Calculated properties

amorphous In-Ga-Zn oxide (In:Ga:Zn = 3:2:1), O vacancy holding one H (charge 0; as H on metal; the missing O was bonded to 4 In; nearest metals In at 2.1 Å, In at 2.1 Å, In at 2.1 Å, In at 2.6 Å and In at 2.9 Å) by r²SCAN (remark: not checked against measurements; a learned potential made the glass; it may ionize in a larger cell; this form is never the stable one in HSE06) → In, Ga and H hyperfine-induced ESR width (SD of the full spectrum about its centre) 345.2 mT, standard deviation σ of the entire In, Ga and H hyperfine pattern in ESR after removing the nucleus with the largest contribution 197.9 mT, participation ratio (PR) of the spin density as a fraction of a roughly 170-atom cell 0.048
O_i point defect near the interface of a-HfO2 on a-InGa3Zn2O8, on the a-HfO2 side, 0.7 Å from interface 1, bonds: 2 O at charge +2, 2 Hf and 2 Zn at charge -2 by HISS (remark: one site in one model; includes a wider rearrangement of the stack; not converged with the cell's size; the same calculation in HSE06 missed its lab check) → Hubbard U of the defect level, U_eff, with q = +1 as the middle charge state 0.07 eV, Hubbard U of the defect level, U_eff, with q = 0 as the middle charge state 1.18 eV, Hubbard U of the defect level, U_eff, with q = -1 as the middle charge state -0.83 eV
α-Al2O3 (R-3c), Ca on Al's site next to Si on Al's site, charge +2, spin 1, about C1 symmetry, nucleus: O with 3 Al at 1.86 to 1.93 Å and 1 Ca at 2.14 Å, 2.15 Å from the atom with the most spin by DD-PBE0 on HSE06 geometries → a_iso(¹⁷O) -35.0 MHz, A_dip(¹⁷O) (A∥ = A_iso + 2A_dip) -31.9 MHz, quadrupolar coupling constant χ of oxygen-17 -5.78 MHz, Voronoi spin population of the atom 0.376 electrons
amorphous SiO2 slab bearing 4.1 OH per square nanometer of surface, band of the C-H stretch of CH2 bonded to C and N (mixed with the antisymmetric C-H stretch of CH2 bonded to two C; the highest in wavenumber of 3 such; 2 modes per cell) at the reacting site after the step O-H* + SiMe3(NC4H8) → O-SiMe2(NC4H8)* + CH4, computational cell 1.5 nm² in area by r2SCAN+rVV10 (remark: such values missed their lab check in r2SCAN+rVV10; one small patch, and a learned potential made the glass; the product may have lower forms) → harmonic vibrational frequency of the band's lowest mode 3068 1/cm, upper end of the band's harmonic frequency range 3087 1/cm
clean h-La2O3(0001) surface, O atom (bonded to C, and to 2 La of the surface) of intact adsorbed HCOOH, at a coverage of 0.83/nm² by r2SCAN+rVV10 (remark: at best metastable, as a reacted form is lower; a bond of the surface opens) → bonded O–C distance 1.34 angstrom, d_min(O_ads–La_surf) 2.48 angstrom, O-La bond length to surface (max) 2.54 angstrom, height above the topmost non-hydrogen atom of the adsorbate-free surface 0.9 angstrom
C-type Sc2O3, Al_{Sc} center, Sc site, CN = 6 (O), d_avg = 2.12 Å, M = 0 μB (q = 0), 1 μB (q = -1) by HISS (remark: such values missed their lab check) → vertical photoionisation energy for electron release from charge state -1 1.71 eV, vertical emission energy for radiative capture of a hole by the defect in charge state -1 4.95 eV
monoclinic HfO2 (P21/c), Sn on Hf's site next to Ti on Hf's site, charge -1, spin 1/2, about C1 symmetry, nucleus: Sn with 6 O at 2.02 to 2.20 Å, part of the defect, 3.18 Å from the atom with the most spin by DD-PBE0 on HSE06 geometries (remark: the isotropic part lacks core polarization) → ¹¹⁹Sn isotropic hyperfine parameter -289 MHz, anisotropic ¹¹⁹Sn hyperfine coupling constant b (A∥ = a + 2b) -1.69 MHz
LaF3(0001), ligand transfer F* + AlCl(CH3)2 → Cl* + AlF(CH3)2, which hands Cl to a top La atom (originally bonded to 9 F; already with 1 Cl in place of as many F), 1.33 nm² cell by HSE06-D3(BJ)//r2SCAN+rVV10 (remark: not checked against measurements; other bonds change too; the ligand ends on another atom) → ΔE (separated reactants → separated products) -0.43 eV